First-principles data

DFT-r2SCAN run on Au2Cu3 in R-3m, neutral Cu vacancy, 35-atom supercell finished: mean outward relaxation of the nearest neighbours around the defect = -0.050 Å, maximum host-atom displacement = 0.132 Å
WC run on wurtzite InBi finished: average DOS within approximately ±0.2 eV of the Fermi level = 0.056 states/eV per atom
SCAN run on Ti8Si2C3N3 in P-3m1 (remark: doubtful: it includes the strain energy of another functional's geometry) finished: formation energy per atom = -1.33 eV per atom
DFT-r2SCAN run on BeZnSn2As4 in I-42m, (100) face, film 14.4 angstroms in thickness finished: valence band maximum below the vacuum level = 4.49 eV
DFT-r2SCAN run on NbRuNiAl in F-43m, (110) face, film 4.3 angstroms in thickness finished: average DOS within approximately ±0.2 eV of the Fermi level = 0.943 states/eV per atom
DFT-HSE06 run on In2CrTeO8 in Cmmm, (010) face, film 10.3 angstroms in thickness finished: total magnetic moment per atom = 0.17 Bohr magnetons per atom
DFT-r2SCAN run on Cu2FeAlO4 in P-3m1, (10-10) face, film 7.3 angstroms in thickness finished: average distance from each atom to its closest neighbor = 1.850 Å, slab thickness between the outermost nuclei = 6.901 Å, minimum distance between any two atoms = 1.807 Å
DFT-HSE06 run on rhombohedral NaN3, neutral native Na interstitial, 32-atom supercell finished: theoretical largest gap near EF = 3.269 eV, theoretical energy separation between the highest filled and lowest empty states = 0.427 eV, total magnetization of the cell = 1 Bohr magnetons, maximum atom-resolved spin moment = 0.072 Bohr magnetons
DFT-r2SCAN run on Ti2CoAl in I4/mmm, neutral Al vacancy, 32-atom cell (remark: doubtful) finished: mean outward relaxation of the nearest neighbours around the defect = -0.007 Å, maximum host-atom displacement = 0.102 Å
DFT-r2SCAN run on AgHg2TlS4 in I-42m, Ag-site Cu, on 1 of 4 sublattice sites finished: unit-cell edge length a = 5.887 Å, length of lattice vector c = 11.74 Å, average distance from the dopant site to its 4 nearest neighbors = 2.318 Å, ΔV_atom/V_atom = -1.775 %
DFT-PBEsol run on 2H-ScCuO2, Sc-site Gd, on 1 of 8 sublattice sites finished: substitution energy = 0.76 eV
PET-OMat-S (machine-learned potential) run on Pt2CuAl in P4/mmm, Cu-site Ga, on 1 of 8 sublattice sites finished: substitution energy = -0.52 eV
r²SCAN+SOC run on Zn3Se2Te in I-4m2 finished: hole effective mass mh* harmonically averaged over directions = 0.233 m_0
DFT-r2SCAN run on tetragonal Pt3Al in P4/mbm, Al-site Fe, on 1 of 8 sublattice sites finished: substitution energy = 1.97 eV
DFT-PBEsol run on Zr3SiN in Cmcm, (100) face, film 5.1 angstroms in thickness finished: theoretical bandgap = 0.00 eV
r²SCAN+D3(BJ) run on Hf3Ti2S10 in C2/m, two-dimensional (2D) nanosheet, 1 layer thick finished: average distance from each atom to its closest neighbor = 2.469 Å, separation of the outermost nuclei along the surface normal = 2.934 Å, unit-cell edge length a = 3.559 Å, unit-cell edge length b = 30.70 Å
BEEF-vdW run on LaCu4Ga6 in P-6m2, neutral Ga vacancy (12-fold site), 33-atom cell finished: average DOS within approximately ±0.4 eV of the Fermi level = 0.332 states/eV per atom
MVS run on TaPt in Pmma, (001) face, film 19.9 angstroms in thickness finished: average DOS within approximately ±0.2 eV of the Fermi level = 0.786 states/eV per atom
DFT-PBEsol run on PbB2O3F2 in P31m finished: hole effective mass mh* harmonically averaged over directions = 1.734 m_0
r²SCAN+SOC run on Pt3Ag2 in R-3m, (10-11) face, film 7.2 angstroms in thickness finished: work function = 5.01 eV
DFT-PBEsol run on LaAgF4 in P4/mmm, (101) surface, 13.2 Å film finished: valence band maximum below the vacuum level = 6.07 eV
DFT-HSE06 run on In2GaAl3Sb6 in P1, Al-site Ge (site 1 of 2), on 1 of 9 sublattice sites finished: theoretical largest gap near EF = 0.802 eV, theoretical energy separation between the highest filled and lowest empty states = 0.000 eV
optB88-vdW run on MgPt2Al in P4/mmm, (110) surface, 4.1 Å film (remark: doubtful: it includes the strain energy of another functional's geometry) finished: γ_surf = 1.62 J m⁻²
DFT-r2SCAN run on CaInClBr2 in Cmcm, (110) surface, 12.2 Å film finished: valence band maximum below the vacuum level = 6.03 eV
sX-LDA run on TiMoSn in I4/mmm finished: average DOS within approximately ±0.4 eV of the Fermi level = 0.658 states/eV per atom
DFT-PBEsol run on TaFeAs in Pnma, neutral Ta vacancy, vs. pure elements, 24 atoms/cell finished: defect formation enthalpy ΔHf = 1.46 eV
r²SCAN+D3(BJ) run on Bi4As2Se3 in P-3m1, As-site Si, on 1 of 8 sublattice sites finished: unit-cell edge length a = 4.148 Å, length of lattice vector c = 16.61 Å, average distance from the dopant site to its 6 nearest neighbors = 2.914 Å, ΔV_atom/V_atom = -1.411 %
rev-vdW-DF2 run on Ta2Mo2S7Te in P3m1, neutral Mo vacancy (site 1 of 2), 36-atom cell finished: average DOS within approximately ±0.4 eV of the Fermi level = 0.468 states/eV per atom
PET-OMat-S (machine-learned potential) run on RbCl3 in P-1 finished: incompressibility = 3 GPa
WC run on Mg2ZnAl3Sb3Te3 in Cm finished: volume per atom = 30.9 A^3/atom
DFT-HSE06 run on Al3Ga5C6 in Pm finished: optical absorption threshold at 10 per micron = 3.584 eV, 589 nm reflectivity = 25.61 %, RI at 589 nm = 3.049, extinction coefficient k at 589 nm = 0.004, RI at 193 nm = 2.622, extinction coefficient k at 193 nm = 2.153
DFT-r2SCAN run on CeSn in P63/mmc, (10-10) face, film 7.5 angstroms in thickness finished: average distance from each atom to its closest neighbor = 3.098 Å, slab thickness between the outermost nuclei = 5.632 Å, minimum distance between any two atoms = 3.091 Å